Calculated properties

compound, symmetry, case, functional, remark, E_f [eV per atom], lab value
2H-SiC, P63mc, started as wurtzite, LAK, doubtful: it includes the strain energy of another functional's geometry, -0.3, "SiC (3C, F-43m): formation enthalpy = -62.7 kJ/mol (298 K)"